Formula & Symmetry & System & Theory & Remark & ΔH_f (E_F = E_VBM + E_g/2) [eV] \\
\hline
tetragonal La2MoO6 & No. 142 & La self-interstitial (La_i), growth conditions giving the lowest defect formation energy & r²SCAN with HSE06 band edges & - & 1.86 \\
2H-MoS2 & P63/mmc & Cr on Mo's site, in the growth that favours it most & r²SCAN+rVV10 with HSE06 band edges & - & 0.78 \\
MoO3-II & No. 11 & F substitutional on O (FO), 2e site (0.6, 0.25, 0.18), in equilibrium with the decomposition products of the host & r²SCAN+rVV10 with HSE06 band edges & further charges may be stable & -0.44 \\
orthorhombic La3AlO6 & No. 36 & H interstitial (H_i), growth conditions giving the lowest defect formation energy & r²SCAN with HSE06 band edges & - & 0.81 \\
trigonal Sc2CF2 & No. 164 & S substitutional on F (SF), growth conditions giving the lowest defect formation energy & r²SCAN+rVV10 with HSE06 band edges & - & 2.25 \\
orthorhombic RhGeTe & No. 61 & Rh vacancy (VRh), growth conditions giving the lowest defect formation energy & r²SCAN with HSE06 band edges & - & 2.01 \\
2H-WS2 & No. 194 & Sb substitutional on S (SbS), growth conditions giving the lowest defect formation energy & r²SCAN+rVV10 with HSE06 band edges & - & 0.98 \\
tetragonal SrCuSeF & No. 129 & N substitutional on Se (NSe), growth conditions giving the lowest defect formation energy & r²SCAN with HSE06 band edges & - & 3.72 \\
hexagonal MgNH & No. 175 & Mg vacancy (VMg), Wyckoff position 6j (0.07, 0.43, 0), chemical potentials set by the decomposition products & r²SCAN with HSE06 band edges & - & 3.64 \\
trigonal Se & - & H interstitial (H_i), growth conditions giving the lowest defect formation energy & r²SCAN+rVV10 with HSE06 band edges & - & 1.65 \\
monoclinic Ag2CdGeTeSe3 & No. 8 & F substitutional on Se (FSe), 2a site (0.85, 0, 0.71), most favorable growth conditions for the defect & r²SCAN+rVV10 with HSE06 band edges & further charges may be stable & 1.09 \\
trigonal Ag25Bi3O18 & No. 147 & O vacancy (VO), 6g site (0.08, 0.17, 0.7), chemical potentials set by the decomposition products & r²SCAN with HSE06 band edges & further charges may be stable; From another starting structure this defect rearranged the whole cell, so a lower form exists, its energies are upper limits, and its levels may be wrong & 0.68 \\
Cu2HgSiTe3Se & Cm & Mg on Cu's site, in the growth that favours it most & r²SCAN+rVV10 with HSE06 band edges & - & 0.99 \\
SrV2O6 & C2/m & interstitial Sr, in the growth that favours it most & r²SCAN with HSE06 band edges & further charges may be stable; The perfect crystal gains by a distortion that a defect or a carrier set off in another calculation, so it is probably unstable at 0 K, and these numbers are for the undistorted form & 2.09 \\
orthorhombic Mg8B5N10I & No. 74 & Li substitutional on Mg (LiMg), Wyckoff 8i, x = 0.2, y = 0.25, z = 0.03, growth conditions giving the defect its lowest formation energy & r²SCAN with HSE06 band edges & further charges may be stable & 1.99 \\
tetragonal AgCuAl2Te4 & No. 82 & Ag vacancy (VAg), growth conditions giving the lowest defect formation energy & r²SCAN+rVV10 with HSE06 band edges & - & -0.36 \\
orthorhombic PrBO3 & - & Pr self-interstitial (Pr_i), growth conditions giving the lowest defect formation energy & r²SCAN with HSE06 band edges & - & 4.39 \\
cubic Sm3Au3Bi4 & No. 220 & Bi vacancy (VBi), growth conditions giving the lowest defect formation energy & r²SCAN+rVV10 with HSE06 band edges & - & 2.05 \\
monoclinic ordered WSe0.5S1.5 & No. 6 & S vacancy (VS), Wyckoff position 1b at (0.33, 0.5, 0.24), most favourable chemical potential limit for the defect & r²SCAN+rVV10 with HSE06 band edges & - & 1.85 \\
orthorhombic ordered CdTe0.75S0.25 & No. 25 & Cd vacancy (VCd), Wyckoff position 1b at (0, 0.5, 0.06), most favourable chemical potential limit for the defect & r²SCAN+rVV10 with HSE06 band edges & - & 1.34 \\
monoclinic TiGeO4 & No. 14 & Ti-on-Ge antisite defect (TiGe), growth conditions giving the lowest defect formation energy & r²SCAN with HSE06 band edges & further charges may be stable & -0.04 \\
orthorhombic AgCu2PS4 & No. 31 & Cl substitutional on S (ClS), Wyckoff position 4b at (0.22, 0.66, 0.63), most favourable chemical potential limit for the defect & r²SCAN with HSE06 band edges & - & 1.26 \\
Sr4RhTaO8 & Cmmm & N on O's site, site 8o at 0.25 0 0.25, in the growth that favours it most & r²SCAN with HSE06 band edges & - & 2.34 \\
tetragonal CdP2 & - & P vacancy (VP), Wyckoff position 8b at (0.02, 0.02, 0.63), most favourable chemical potential limit for the defect & r²SCAN with HSE06 band edges & further charges may be stable & 2.07 \\
trigonal ordered Cd0.5Zn0.5Se & No. 156 & N substitutional on Se (NSe), growth environment in which the defect forms most readily, lattice site 1b (1/3, 2/3, 0.85) & r²SCAN+rVV10 with HSE06 band edges & further charges may be stable & 2.25 \\
hexagonal CaCuAs & No. 194 & Ca self-interstitial (Ca_i), growth conditions giving the lowest defect formation energy & r²SCAN with HSE06 band edges & further charges may be stable & 5.07 \\
orthorhombic AgIn2SbTe2 & No. 36 & Ag vacancy (VAg), growth conditions giving the lowest defect formation energy & r²SCAN+rVV10 with HSE06 band edges & - & 0.31 \\
cubic Y3Au3Sb4 & No. 220 & Sn substitutional on Sb (SnSb), growth conditions giving the lowest defect formation energy & r²SCAN with HSE06 band edges & further charges may be stable & 0.40 \\
monoclinic Cs2I4O11 & No. 14 & H interstitial (H_i), chemical potentials set by the host's decomposition products & r²SCAN with HSE06 band edges & - & 1.12 \\
monoclinic AgCuO2 & No. 12 & O vacancy (VO), chemical potentials set by the host's decomposition products & r²SCAN with HSE06 band edges & - & 1.40 \\
monoclinic C6H6NNaO3S & No. 14 & O vacancy (VO), 4e site (0.14, 0.7, 0.04), in equilibrium with the decomposition products of the host & r²SCAN+rVV10 with HSE06 band edges & - & 0.66 \\
orthorhombic CsCdP3O9 & No. 62 & O vacancy (VO), 4c site (0.36, 0.25, 0.57), most favorable growth conditions for this defect & r²SCAN with HSE06 band edges & further charges may be stable & 1.07 \\